Calculated properties

Task: estimate the PET-OMat-S (machine-learned potential) result for monoclinic Zn4Sn2Te3Se3 (space group C2/m).
Answer: G_Hill 13.96 GPa, Hill-averaged Young's modulus 36.39 GPa, ν (Hill average) 0.303, isotropic aggregate VP 2.978 km s⁻¹, aggregate shear-wave velocity VS 1.583 km s⁻¹ and Debye temperature ΘD from the average sound velocity 173.9 K